DFT-HSE06 predicts that KTaMoO6 [Cc] has a calculated smallest valence-to-conduction band separation at the same k-point of 4.25 eV, a calculated band gap including spin-orbit coupling of 4.11 eV, a density of 4.69 g/cm3 and an energy above the convex hull of competing phases of 3 meV atom⁻¹.